Computed values

Calculations on an ordered monolayer of the thiol C11H25NS (R-SH → RS* + ½ H2, R = 11-aminoundecyl) on (111) face of bare aluminum (areal density 4.15 nm⁻², 2-molecule supercell) with BEEF-vdW on rev-vdW-DF2 geometries (remark: this kind of calculation missed its lab check; such changes were mostly too negative; a thicker slab binds a little more weakly) yield a Φ_coated − Φ_uncoated of -1.35 eV.
Calculations on an ordered monolayer of the phosphonic acid C8H19O3P (R-PO(OH)2 → RPO3H* + ½ H2, R = octyl) on pristine NiAl(110) (areal density 4.33 nm⁻², 1-molecule supercell) with BEEF-vdW on rev-vdW-DF2 geometries (remark: this kind of calculation missed its lab check; such changes were mostly too negative) yield a Φ_coated − Φ_uncoated of -1.86 eV.
Calculations on an ordered monolayer of the carboxylic acid C7H6O2 (R-COOH → RCOO* + ½ H2, R = phenyl) on bare Ti(0001) (3.37 molecules per nm², 1 per cell) with rev-vdW-DF2 (remark: this kind of calculation missed its lab check; r2SCAN+rVV10's magnetism here may be an artefact; such changes were mostly too negative; a carboxylate has bent over, and binds through its carbon too; without spin, though the layer may be magnetic) yield a Φ_coated − Φ_uncoated of -1.25 eV.
With BEEF-vdW on rev-vdW-DF2 geometries, we obtain for an ordered monolayer of the phosphonic acid C8H19O3P (R-PO(OH)2 → RPO3H* + ½ H2, R = octyl) on bare β-Mo2N(001) (areal density 3.69 nm⁻², 2-molecule supercell) (remark: this kind of calculation missed its lab check; r2SCAN+rVV10's magnetism here may be an artefact; such changes were mostly too negative; protons moved, so the layer isn't quite the equation's product) a Φ_coated − Φ_uncoated of -0.94 eV.